gas-phase dissociation Mg(OAc)2⁺ (rearranged) → Mg(OAc) + OAc⁺ (rearranged) / ωB97M-V//ωB97X-D3(BJ) (remark: not checked against measurements) / dissociation energy at 0 K: 3.35 eV
loss of Cl⁻ from gaseous IrHCl⁻ to give IrH / ωB97M-V//ωB97X-D3(BJ) (remark: not checked against measurements) / dissociation energy at 0 K: 2.54 eV
dissociation of gaseous Si(SiH3)F⁺ into Si(SiH3) and F⁺ / ωB97M-V//ωB97X-D3(BJ) (remark: not checked against measurements) / dissociation energy at 0 K: 15.27 eV
SbH2I⁺ → SbHI⁺ + H (gas phase) / ωB97M-V//ωB97X-D3(BJ) (remark: not checked against measurements) / dissociation energy at 0 K: 1.71 eV
dissociation of gaseous RuF2Cl⁺ into RuF2 and Cl⁺ / ωB97M-V//ωB97X-D3(BJ) (remark: not checked against measurements; a ground state's spin is unsure) / dissociation energy at 0 K: 4.96 eV
the gas-phase dissociation In(OMe)2⁺ → In(OMe) + OCH3⁺ (rearranged) / ωB97M-V//ωB97X-D3(BJ) (remark: not checked against measurements) / dissociation energy at 0 K: 0.81 eV
bond cleavage in gaseous SiF2BrI⁻ yielding SiFBrI⁻ and a neutral F atom / ωB97M-V//ωB97X-D3(BJ) (remark: not checked against measurements) / dissociation energy at 0 K: 4.53 eV
gas-phase fragmentation [Rh(CO)(NO)]⁺ → [Rh(NO)]⁺ + CO / ωB97M-V//ωB97X-D3(BJ) (remark: not checked against measurements; unsure, as CCSD(T) disagrees; the double hybrid and the other functionals disagree) / dissociation energy at 0 K: 1.36 eV
gas-phase dissociation SnCl4(NH3)⁻ → SnCl3(NH3)⁻ (as loosely held pieces) + Cl / ωB97M-V//ωB97X-D3(BJ) (remark: not checked against measurements) / dissociation energy at 0 K: 1.90 eV
gas-phase dissociation BH2Ph⁺ → BH2⁺ + Ph / ωB97M-V//ωB97X-D3(BJ) (remark: not checked against measurements) / dissociation energy at 0 K: 4.24 eV
reaction TaCl2(OH)⁺(g) → TaCl2(g) + OH⁺(g) / ωB97M-V//ωB97X-D3(BJ) (remark: not checked against measurements; a ground state's spin is unsure) / dissociation energy at 0 K: 11.28 eV
gas-phase dissociation SnHMe⁻ → SnMe + H⁻ / ωB97M-V//ωB97X-D3(BJ) (remark: not checked against measurements) / dissociation energy at 0 K: 2.74 eV
gas-phase dissociation MgH(tBu)⁺ → MgH⁺ + tBu / ωB97M-V//ωB97X-D3(BJ) (remark: not checked against measurements) / dissociation energy at 0 K: 1.70 eV
reaction W(NH2)2⁺(g) → W(NH2)(g) + NH2⁺(g) / ωB97M-V//ωB97X-D3(BJ) (remark: not checked against measurements; a ground state's spin is unsure) / dissociation energy at 0 K: 8.48 eV
gas-phase dissociation SbH2(vinyl)⁻ → SbH(vinyl)⁻ + H / ωB97M-V//ωB97X-D3(BJ) (remark: not checked against measurements; the ion is at best metastable) / dissociation energy at 0 K: 0.89 eV
the gas-phase dissociation In(allyl)Me2⁺ → In(allyl)Me⁺ + CH3 / ωB97M-V//ωB97X-D3(BJ) (remark: not checked against measurements) / dissociation energy at 0 K: 1.50 eV